Calculated properties

Task: estimate the a mean-field microkinetic model on r2SCAN+rVV10//rev-vdW-DF2 (worse than guessing on published processes) result for thermal ALD of RuSi on Ru/Si-terminated CsCl-type RuSi(110) from Ru(Me-amd)2(CO)2, then SiCl4, then H2 (doses: 10 Pa for 2 s then 100 Pa for 10 s then 100 Pa for 10 s, with 5 s purges, Me-amd: N,N'-dimethylacetamidinate) (remark: this model missed its lab check; growth from the precursor alone may be false; the model has no sink for the precursor's carbon, so any that stays limits growth; saturation is unsure, as dense layers rebuild the surface; self-limited growth, off the film's composition).
Answer: net growth per cycle (GPC) of Ru at 400 °C 0.97 atoms/nm² and net growth per cycle (GPC) of Si at 400 °C 1.4 atoms/nm²

Task: estimate the PBEsol ΔSCF on r2SCAN+rVV10 geometries result for an O atom (bonded to C, and to Ga of the surface; accepting an H bond from O) of intact adsorbed hexafluoroacetylacetone (enol) on a-InGaZnO4 with OH coverage of 6.9 nm⁻² (surface coverage 0.86 nm⁻²) (remark: its lab check passed, but had no case like this; one small patch, and a learned potential made the glass; the surface is metastable, as it has a lower form; at best metastable, as a reacted form is lower; a bond of the surface opens).
Answer: O 1s BE (vs. E_vac of the adsorbate-free surface, one-point calibration to experiment) 536.89 eV and binding energy offset of the oxygen 1s photoemission peak from the substrate's own peak 2.24 eV

Q: What does r2SCAN-D4//ωB97X-D3(BJ) give for the polar dissociation of an isolated CF3CF2CH3 molecule to CH3CFCF3⁺ and F⁻ by electron impact (parent molecule: 1,1,1,2,2-pentafluoropropane) (remark: not checked against measurements)?
A: The reaction threshold energy from thermochemistry at 0 K is 10.18 eV.

Q: What does r²SCAN give for a Zn atom (bonded to 4 O; 2.83 Å from the defect) at interstitial H (charge -1; as H on metal; nearest metals In at 1.8 Å, In at 2.1 Å, Zn at 2.2 Å, Zn at 2.8 Å and Ga at 3.0 Å) in amorphous In-Ga-Zn oxide (In:Ga:Zn = 4:1:1) (remark: such values missed their lab check; a learned potential made the glass; the structure isn't a minimum in HSE06; usually not the lowest form at this charge)?
A: The ⁶⁷Zn quadrupole coupling constant (C_Q) is 23.3 MHz and the EFG asymmetry parameter η is 0.28.

Q: What does HSE06 give for C_Al in Al7BN8 [#8] (ordered compound, not a random alloy, Wyckoff site 4b, 4 × N at d_avg = 1.90 Å)?
A: The nearest-neighbour distance dNN of C (neighbour: N), charge +1 is 1.34 Å, the C displacement from the ideal lattice site, charge state +1 is 0.38 Å, the nearest-neighbour distance dNN of C (neighbour: N), charge -1 is 1.51 Å and the C displacement from the ideal lattice site, charge state -1 is 0.92 Å.

Q: What does CCSD(T)//ωB97X-D3(BJ) give for the gas-phase dissociative ionization e⁻ + TiMeCl → TiMe⁺ + Cl + 2 e⁻ (remark: not checked against measurements)?
A: The reaction threshold energy from thermochemistry at 0 K is 11.46 eV.

Q: What does ωB97X-D3(BJ) give for the product complex of the gas-phase protolysis Rh(Me-amd)(CO)2 + HCl → RhCl(CO)2 + HMe-amd (singlet; HMe-amd: N,N'-dimethylacetamidine, Me-amd: N,N'-dimethylacetamidinate)?
A: The Rh–N separation for the bond that undergoes scission in the reaction is 2.10 Å, the MBO(Rh–N) for the bond broken during the reaction is 0.34, the H–Cl separation for the bond that undergoes scission in the reaction is 2.44 Å, the MBO(H–Cl) for the bond broken during the reaction is 0.08, the Rh-Cl internuclear distance for the bond formed in going from reactants to products is 2.34 Å and the Mayer bond order of the new Rh–Cl bond made by the reaction is 0.72.

Task: estimate the LAK on r2SCAN geometries result for an O atom (bonded to 2 In and 2 Ga; 3.81 Å from the defect) at an O vacancy (charge +2; the missing O was bonded to 4 In; nearest metals In at 2.0 Å, In at 2.2 Å, In at 2.5 Å, Ga at 3.2 Å and In at 3.5 Å) in amorphous oxide of In and Ga in the atomic ratio 1:2 (remark: such values missed their lab check; a learned potential made the glass; includes a lasting rearrangement of the glass).
Answer: ¹⁷O C_Q 3.24 MHz

Task: estimate the r²SCAN result for Si on Al's site at the top of the slip by 1/6[11-2] on (111) in aluminium [#225] (remark: not checked against measurements).
Answer: segregation energy at the site closest to the fault plane (negative = bound) -0.079 eV and Δγ per 1% of sites (dilute random solution estimate) -4.7 mJ/m²

Task: estimate the harmonic transition-state theory on r2SCAN+rVV10//rev-vdW-DF2 result for the formation of adsorbed atomic Al and adsorbed N(CH3)2 from Al(N(CH3)2)* on Mo(111) (remark: the same calculation in rev-vdW-DF2 missed its lab check on barriers).
Answer: log10 k_fwd (s⁻¹) at 200 °C 8.4, log10 k_fwd (s⁻¹) at 300 °C 9.3, log10 k_fwd (s⁻¹) at 400 °C 9.9 and log10 kb (s⁻¹ per site, unit coverages) at 300 °C 7.4

Task: estimate the r²SCAN result for an O atom (bonded to 3 In; 3.02 Å from the defect) at interstitial H (charge -1; as H on metal; nearest metals Zn at 1.7 Å, In at 1.7 Å, Zn at 2.5 Å, In at 3.1 Å and In at 3.3 Å) in amorphous multicomponent oxide with In, Ga and Zn cations in a mole ratio of 5:1:3 (remark: not checked against measurements; a learned potential made the glass; usually not the lowest form at this charge; without the cell's charged background, about 0.2 eV higher per unit of positive charge; with the core hole its sign may differ).
Answer: ΔEB(O 1s, initial state) with respect to the pristine-film O average -0.28 eV and initial-state O 1s core-level binding energy shift relative to the same atom in the defect-free structure -0.02 eV

Q: What does DD-r2SCAN give for Au_Si in 4H-carborundum (Si_h site, net magnetic moment 2 μB when the charge is -1 and 1 μB when it is -2) (remark: such values missed their lab check)?
A: The PL band width W(0 K) for electron capture by the -1 state is 0.29 eV and the FWHM at 0 K of the luminescence from hole capture by a centre of charge -2 is 0.31 eV.

Task: estimate the CCSD(T)//ωB97X-D3(BJ) result for gaseous i-Si4H10 (name: isotetrasilane).
Answer: ionisation energy (vertical) 9.93 eV and adiabatic IE 9.03 eV

Q: What does r2SCAN+rVV10 give for a surface Si atom (bonded to 3 N, and to S of the adsorbate; 0.1 Å below the adsorbate-free surface's top heavy atom) beside reacted H2S (split into SH (on Si) and H (on N)) on clean β-Si3N4(0001) surface (surface coverage 0.67 nm⁻²) (remark: the surface is metastable, as it has a lower form; other products may be lower)?
A: The distance from Si to its nearest bonded N neighbour is 1.72 Å, the longest Si–N bond is 1.80 Å and the silicon–sulfur bond distance to the adsorbate is 2.10 Å.

Task: estimate the HSE06 on r2SCAN geometries result for an In atom (neighbours O at 2.11, 2.13, 2.16 and 2.18 Å; nearest metal Zn at 3.03 Å; 5.76 Å from the defect) at an O vacancy (charge +1; the missing O was bonded to 2 In, 1 Ga and 1 Zn; nearest metals In at 2.4 Å, In at 2.4 Å, Zn at 2.5 Å, Ga at 2.7 Å and Ga at 3.2 Å) in amorphous multicomponent oxide with In, Ga and Zn cations in a mole ratio of 2:1:3 (remark: not checked against measurements; a learned potential made the glass; it may ionize in a larger cell; this method's Ga and In couplings were 30 to 70% too small in two measured radicals; the isotropic part lacks core polarization; this form is never the stable one in HSE06).
Answer: isotropic hyperfine constant A_iso of ¹¹⁵In 1837 MHz, smallest-magnitude principal value of the ¹¹⁵In hyperfine tensor 1780 MHz, intermediate-magnitude principal value of the ¹¹⁵In hyperfine tensor 1783 MHz and strongest principal hyperfine coupling to the indium-115 nucleus 1948 MHz

Q: What does PBEsol give for Ag at the coincidence interface of Mo(001) with TiN(001) (one solute atom per 0.79 nm², matched at 8:9 surface cells, rotated by 45°, TiN strained by -0.7% and -0.7%) (remark: the same calculation in r2SCAN missed its lab check; an idealized interface, with no sites tried inside the TiN)?
A: The Rice-Wang change in work of separation per solute atom, solute on the TiN fracture surface (negative if embrittling) is 2.08 eV.